| Compound | Case | Method | Remark | Result |
|---|---|---|---|---|
| (111)-oriented SrTiO3/BaZrO3 perovskite superlattice | 3 and 1 cation planes in turn, stress-free, space group P1, pseudocubic axes a ≤ b ≤ c, single domain at 0 K and fixed strain | PBEsol | the same calculation in r2SCAN+rVV10 missed its lab check; functionals disagree on how polar it is; seems to include a switch that may be irreversible; the cell is polar, so this may be a frozen ferroelectric's response; its symmetry isn't settled; omits the quantum motion that keeps real SrTiO3 non-polar | secant permittivity along the layer normal between ±1 MV/cm 243; polarization induced by 1 MV/cm (normal to the layers, in the stiffer sense) 10.50 μC/cm²; energy density stored at 1 MV/cm (normal to the layers, in the stiffer sense) 4.55 J/cm³; polarization induced by 1 MV/cm (normal to the layers, in the softer sense) 32.42 μC/cm²; energy density stored at 1 MV/cm (normal to the layers, in the softer sense) 13.97 J/cm³ |
| removal of one iodine atom from an isolated SbI2 molecule to leave SbI | - | CCSD(T)//ωB97X-D3(BJ) | not checked against measurements | bond dissociation energy D_0 1.92 eV |
| the gas-phase dissociation GeCl3(acac) → GeCl2(acac) + Cl | acac: acetylacetonato | ωB97M-V//ωB97X-D3(BJ) | not checked against measurements | bond dissociation energy D_0 3.43 eV |
| amorphous Si3N4 with 4.3 NH2 and 4.3 NH per nm² | Cl atom (bonded to Al; accepting 2 H bonds from N) of intact adsorbed AlMe2Cl, coverage 0.86 per nm² | PBEsol ΔSCF on r²SCAN+rVV10 geometries | not checked against measurements; one small patch, and a learned potential made the glass; the surface is metastable, as it has a lower form | core-level Cl 2p3/2 binding-energy shift (relative to Cl bonded to Al in gaseous AlMe2Cl) -2.60 eV |